Computed values

We ran PBEsol on La<sub>3</sub>AsPSe in #15 and found that its formation energy per atom is -1.77 eV/atom.